Formula  Space group  System  Functional  Modulus of rigidity [GPa]  Young modulus [GPa]  lab value
Fe2O3  Pna21  -  r²SCAN+U  66  176  Fe2O3 (hematite, R-3c): shear modulus 91 GPa (298 K), Young's modulus 275 GPa
Cu3 Ni1  Pm-3m, No. 221  -  DFT-r2SCAN  59  159  -
Hg2 In4 Mn1 Sn2  C2/m, No. 12  -  DFT-r2SCAN  8  22  -
Cu5 O10 Ta3  C2/m, No. 12  -  r²SCAN+U  27  74  -
Ru1 Y2  Fm-3m, No. 225  spin-unpolarized  DFT-r2SCAN  16.1  45.1  -
As1 S1 Sc2  R-3m, No. 166  -  DFT-r2SCAN  66  161  -
Ta3 Ti1  C2/m, No. 12  -  DFT-r2SCAN  55  149  -
Mg2SnGeN4  Pc  -  DFT-r2SCAN  78  198  -
Cs4 Si1 Te4  P-43n, No. 218  -  r²SCAN+rVV10  5  13  -
La3 Mo2 O10  P1, No. 1  -  r²SCAN+U  48  124  -
cubic perovskite NdAlO3  Pm-3m  -  DFT-r2SCAN  156  378  -
HfTi3Ir4GeSb3  P-4m2  -  DFT-r2SCAN  52  142  -